1. a-SiO2 slab with 4.1 surface OH per nm², reaction O-H* + SiPh(OMe)3 → O-SiPh(OMe)2* + MeOH (SiPh(OMe)3 = trimethoxy(phenyl)silane), 1.45 nm² surface unit cell, gas-phase pressure of 10 Pa: transition-state theory on HSE06-D3(BJ)//r2SCAN+rVV10 (remark: not checked against measurements; one patch of a glass that a learned potential made; the slab has a lower form) Arrhenius activation energy of the gaseous product's desorption step, 250 °C 0.38 eV, log10[k_des(product) (s⁻¹)] at 250 °C 11.6
2. a-TiO2 slab with 4.1 surface OH per nm², reaction BuPO3H2* → BuPO3H2 at a full inhibitor layer of butylphosphonic acid (bound by BuPO3H2 + OH* → PC4H10O3* + H2O; 3.4 per nm²), simulation cell cross-section 1.46 nm²: transition-state theory on ωB97M-V//r2SCAN+rVV10 (remark: r2SCAN+rVV10 missed its lab check on layers' densities and losses; one patch of a glass that a learned potential made; with estimated vibrations) Arrhenius activation energy of the gaseous product's desorption step, 250 °C 1.43 eV, log10[k_des(product) (s⁻¹)] at 250 °C 5.9
3. wurtzite CoO(0001) with 5.7 bridging OH per nm² (a model of cobalt's native oxide), reaction O-H* + Hf(OiPr)4 → O-Hf(OiPr)3* + iPrOH (Hf(OiPr)4 = tetraisopropoxohafnium), 1.40 nm² cell, gas at 10 Pa: transition-state theory on optB88-vdW//r2SCAN+rVV10 (remark: not checked against measurements; this method nearly closes the oxide's gap) Arrhenius activation energy of the gaseous product's desorption step, 250 °C 0.60 eV, log10[k_des(product) (s⁻¹)] at 250 °C 11.4
4. a-HfO2 slab with 6.7 surface OH per nm², reaction O-H* + HfCp2Cl2 → O-Hf(C5H5)2Cl* + HCl (HfCp2Cl2 = dichlorobis(cyclopentadienyl)hafnium), 1.19 nm² surface unit cell, gas-phase pressure of 10 Pa: transition-state theory on ωB97M-V//r2SCAN+rVV10 (remark: not checked against measurements; one patch of a glass that a learned potential made) Arrhenius activation energy of the gaseous product's desorption step, 250 °C 0.37 eV, log10[k_des(product) (s⁻¹)] at 250 °C 11.6
5. a-Si3N4 with an areal density of 4.3 per nm² for NH2 and 4.3 per nm² for NH, reaction Mo(MeCp)(CO)2(NO) → Mo(MeCp)(CO)(NO)* + CO (Mo(MeCp)(CO)2(NO) = dicarbonyl(methylcyclopentadienyl)(nitrosyl)molybdenum), 1.16 nm² surface unit cell, gas-phase pressure of 10 Pa: transition-state theory on ωB97M-V//r2SCAN+rVV10 (remark: not checked against measurements; its edge-sharing tetrahedra may be unusually reactive; one patch of a glass that a learned potential made; the slab has a lower form) Arrhenius activation energy of the gaseous product's desorption step, 250 °C 0.11 eV, log10[k_des(product) (s⁻¹)] at 250 °C 12.7
6. hydroxylated m-ZrO2(-111) slab carrying 4.5 bridging OH per nm², reaction C2H3O2* + H2 → AcOH + H* at a full inhibitor layer of acetic acid (bound by AcOH + OH* → C2H3O2* + H2O; 4.5 per nm²), 1.33 nm² surface unit cell, gas-phase pressure of 10 Pa: transition-state theory on optB88-vdW//r2SCAN+rVV10 (remark: r2SCAN+rVV10 missed its lab check on layers' densities and losses; with estimated vibrations) Arrhenius activation energy of the gaseous product's desorption step, 250 °C 1.36 eV, log10[k_des(product) (s⁻¹)] at 250 °C 4.6
7. bare Mo(110) surface, reaction C5H13O2Si* + H2O → C5H14O2Si + OH* at a full inhibitor layer of trimethoxy(propyl)silane (bound by Si(nPr)(OMe)3 → SiC5H13O2* + CH2O* + ½ H2; 2.0 per nm²), 1.54 nm² surface unit cell, gas-phase pressure of 10 Pa: transition-state theory on rev-vdW-DF2//r2SCAN+rVV10 (remark: r2SCAN+rVV10 missed its lab check on layers' densities and losses; other bonds change too) Arrhenius activation energy of the gaseous product's desorption step, 250 °C 1.16 eV, log10[k_des(product) (s⁻¹)] at 250 °C 10.2
8. amorphous WO3 with 4.1 OH per nm² (a model of tungsten's native oxide), reaction O-H* + MoCl5 → O-MoCl4* + HCl at a full inhibitor layer of (dimethylamino)trimethylsilane (bound by SiMe3(NMe2) + H* → SiC3H9* + C2H7N; 2.7 per nm²), less one molecule per cell,, 1.46 nm² cell, gas at 10 Pa: transition-state theory on rev-vdW-DF2//r2SCAN+rVV10 (remark: not checked against measurements; a product has no bond to the surface, and might desorb; a surface atom is drawn up, over an unknown barrier; may be too low, as electrons probably enter the slab's coarsely sampled conduction band; one patch of a glass that a learned potential made; with estimated vibrations) Arrhenius activation energy of the gaseous product's desorption step, 400 °C 0.21 eV, log10[k_des(product) (s⁻¹)] at 400 °C 13.1